AuIF<sub>6</sub> (R-3) | DFT (r2SCAN) (remark: doubtful) | average electron effective mass: 0.56 m_e
Fe5GaPb2 (I4/mmm) | PET-OMat-S (machine-learned potential) (remark: without LO-TO splitting) | maximum zone-center phonon frequency (no LO-TO splitting): 216 cm^-1